4H-silicon carbide (P6_3mc), interstitial oxygen atom next to an aluminum dopant on a silicon site, 4H polytype, charge +1, Cs symmetry, local vibrational mode: the highest of 4, mainly a stretch of C-O | RPBE at r2SCAN's lattice | wave number within the harmonic approximation 1233 cm-1
α-cristobalite SiO2(101) with 4.9 single silanols per nm², band of the bend of OH bonded to Si (mixed with the Si-O stretch of OH bonded to Si; motion of the slab's own bonds; the lower in wavenumber of 2 such; one mode per cell) at the reacting site before the step O-SiMe3* + AlCl3 → O-AlCl2* + SiMe3Cl (earlier: SiMe3(NMe2) binds at O-H and loses NMe2 as HNMe2), 1.6 nm² cell | rev-vdW-DF2 (remark: such values missed their lab check in r2SCAN+rVV10) | wave number (harmonic) 865 cm-1
polar orthorhombic hafnium oxide (Pca2_1), oxygen self-interstitial next to an interstitial hydrogen atom, charge -3, C1 symmetry, local vibrational mode: the 2nd highest of 4 | HSE06 at r2SCAN's lattice | harmonic vibrational frequency (96-site supercell, single k-point) 1293 cm-1
Si(100)-(2×1), with one H on each dimer atom, band of the Si-H stretch of SiH bonded to three Si (3 modes per cell) at the reacting site before the step Si-H* + CoCp2 → Si-C5H5* + CoH(C5H5), 1.2 nm² cell | rev-vdW-DF2 | intensity-weighted mean harmonic frequency 2081 cm-1
surface-hydroxylated α-Al2O3(0001) with bridge-bonded OH at an areal density of 15.3 nm⁻², band of the symmetric Al-O stretch of OH bonded to two Al (one mode per cell) at the reacting site after the step O-H* + (O)2HfCl2* → (O)3HfCl* + HCl (earlier: HfCl4 binds at O-H and loses Cl as HCl, then the grafted group loses Cl as HCl to another O-H), in-plane cell area of 1.4 nm² | rev-vdW-DF2 (remark: such values missed their lab check in r2SCAN+rVV10; the product may have lower forms; less sure, as it couples to atoms that were held) | wave number (harmonic) 633 cm-1
wurtzite gallium nitride (P6_3mc), nitrogen self-interstitial next to a germanium dopant on a gallium site, charge +1, C1 but nearly Cs symmetry, local vibrational mode: the 2nd highest of 4, an asymmetric Ge-N-Ga stretch | PBEsol at r2SCAN's lattice | wave number within the harmonic approximation 794 cm-1
wurtzite AlN (P63mc), Sc on Al's site next to interstitial N, charge -1, Cs symmetry, local vibrational mode: the 2nd highest of 2, mainly a stretch of Al-N | r²SCAN (remark: may lie within the host's longitudinal optical band) | wave number within the harmonic approximation 910 cm-1
hydroxylated hexagonal La2O3(0001) at a coverage of 10.0 OH per nm², band of the antisymmetric La-O stretch of O bonded to Hf and three La (one mode per cell) at the reacting site after the step O-H* + O-HfCl3* → (O)2HfCl2* + HCl (earlier: HfCl4 binds at O-H and loses Cl as HCl), in-plane cell area of 1.2 nm² | r2SCAN+rVV10 (remark: such values missed their lab check in r2SCAN+rVV10; one of several forms of this termination; the product may have lower forms) | wave number (harmonic) 471 cm-1
zincblende gallium arsenide (F-43m), sulfur dopant on an arsenic site next to a carbon dopant on an arsenic site, charge 0, Cs symmetry, local vibrational mode: the highest of 3, mainly a stretch of Ga-C | HSE06 at r2SCAN's lattice | harmonic vibrational frequency (64-site supercell, single k-point) 587 cm-1
Ru(0001) covered by a quarter monolayer of hcp-hollow O in a (2×2) structure, band of the antisymmetric deformation of CH3 bonded to N (mixed with the umbrella of CH3 bonded to N; the highest in wavenumber of 3 such; one mode per cell) at the reacting site after the step SiMe3(NMe2) → SiMe3* + NMe2*, in-plane cell area of 1.0 nm² | r2SCAN+rVV10 (remark: such values missed their lab check in r2SCAN+rVV10; the product may have lower forms) | wave number (harmonic) 1530 cm-1 | harmonic wavenumber with deuterium substituted for hydrogen 1149 cm-1
2H-WSe2 (P63/mmc), Re on W's site next to interstitial H, 2H polytype, at the measured lattice, charge +1, C2v symmetry, local vibrational mode: the highest of 3 | GGA-PBEsol | harmonic vibrational frequency (72-site supercell, single k-point) 1349 cm-1
molybdenite (molybdenum disulfide) (P6_3/mmc), oxygen dopant on a sulfur site next to a chlorine dopant on a sulfur site, 2H polytype, at the measured lattice, charge +1, C3v symmetry, local vibrational mode: the 2nd highest of 3, 2-fold degenerate | r²SCAN | wave number within the harmonic approximation 507 cm-1 | harmonic mode frequency computed with fewer finite displacements for comparison across exchange-correlation functionals 509 cm-1 | ¹⁸O-labelled mode wavenumber in the harmonic approximation (label replacing the ¹⁶O of the defect) 482 cm-1
H/Ge(111) at 1 ML coverage (one H atop each surface Ge), band of the antisymmetric N-C stretch of CH3 bonded to N (3 modes per cell) at the reacting site after the step Ge-H* + Hf(NMe2)4 → Ge-Hf(NMe2)3* + HNMe2, in-plane cell area of 1.2 nm² | rev-vdW-DF2 (remark: the product may have lower forms) | intensity-weighted mean harmonic frequency 1144 cm-1
ordered Hf0.5Zr0.5O2 (Pc), lanthanum dopant on a hafnium site next to a carbon dopant on an oxygen site, polar orthorhombic phase, Hf and Zr in alternate (001) planes, charge -1, at a 4-fold site of O, C1 symmetry, local vibrational mode: the only one, an asymmetric Zr-C-Hf stretch | r²SCAN (remark: its lab check passed, but had no case like this) | wave number within the harmonic approximation 862 cm-1 | harmonic frequency with ¹³C substituted for ¹²C at the defect C atom 834 cm-1
monoclinic ZrO2 (P21/c), Be on Zr's site, charge -2, C1 symmetry, local vibrational mode: the highest of 2 | HSE06 at r2SCAN's lattice (remark: its lab check passed, but had no case like this) | wave number within the harmonic approximation 1015 cm-1
β-silicon nitride, titanium dopant on a silicon site next to a silicon-on-nitrogen antisite defect, charge +2, Cs symmetry, local vibrational mode: the highest of 2, mainly a stretch of N-Si | HSE06 at r2SCAN's lattice (remark: the ground state's spin is unsure; may lie within the host's longitudinal optical band) | wave number within the harmonic approximation 1143 cm-1
O/Mo(110) (2×1), 0.5 ML in threefold hollow sites, band of the rock of CH3 bonded to Si (the highest in wavenumber of 3 such; 3 modes per cell) at the reacting site after the step SiMe3(NMe2) → SiMe3* + NMe2*, in-plane cell area of 1.1 nm² | r2SCAN+rVV10 (remark: such values missed their lab check in r2SCAN+rVV10; the product may have lower forms) | intensity-weighted mean harmonic frequency 843 cm-1 | harmonic wavenumber with deuterium substituted for hydrogen 703 cm-1
clean (111) surface of rhodium, band of the antisymmetric C-H stretch of CH3 bonded to C (one mode per cell) at the reacting site before the step Et* + H* → C2H6 (earlier: C2H6 dissociates at a bond to H), in-plane cell area of 1.0 nm² | r2SCAN+rVV10 (remark: such values missed their lab check in r2SCAN+rVV10) | wave number (harmonic) 3096 cm-1 | Morse-corrected vibrational frequency 2966 cm-1 | harmonic wavenumber with deuterium substituted for hydrogen 2290 cm-1
cubic scandium oxide, nitrogen dopant on an oxygen site next to an aluminum dopant on a scandium site, charge +4, C1 symmetry, local vibrational mode: the 2nd highest of 6 found about its light atoms, an asymmetric O-N-O stretch | r²SCAN (remark: its lab check passed, but had no case like this) | wave number within the harmonic approximation 1067 cm-1 | harmonic vibrational frequency with the defect's ¹⁴N replaced by ¹⁵N 1046 cm-1
clean Si0.25Ge0.75(001)-2×1, band of the Si-H stretch of SiH bonded to two Ge and Si (one mode per cell) at the reacting site after the step SiH3CH3(g) → SiH2CH3* + H* (at the two atoms of one dimer (bare Si and bare Si)), 2.5 nm² cell | r2SCAN+rVV10 (remark: the product may have lower forms) | wave number (harmonic) 2149 cm-1 | Morse-corrected vibrational frequency 2069 cm-1 | harmonic wavenumber with deuterium substituted for hydrogen 1546 cm-1
Si0.5Ge0.5(100), with OH on each dimer's Si and H on its Ge, on alternate sides of the row, band of the bend of GeH bonded to Ge and two Si (2 modes per cell) at the reacting site after the step O-H* + SiMe3(NMe2) → O-SiMe3* + HNMe2, in-plane cell area of 1.2 nm² | GGA-PBEsol (remark: one random arrangement of the alloy; the product may have lower forms) | intensity-weighted mean harmonic frequency 550 cm-1
a-InGaZnO4 (6.9 OH/nm²), band of the skeletal bend at SiH2 bonded to N and O (mixed with the skeletal bend at C bonded to three C and N; rock of CH3 bonded to C; one mode per cell) at the reacting site before the step O-SiH2(NHtBu)* + H2O → O-SiH2(OH)* + tBuNH2 (earlier: SiH2(NHtBu)2 binds at O-H and loses NHtBu as tBuNH2), in-plane cell area of 1.2 nm² | rev-vdW-DF2 (remark: such values missed their lab check in r2SCAN+rVV10; one small patch, and a learned potential made the glass) | wave number (harmonic) 495 cm-1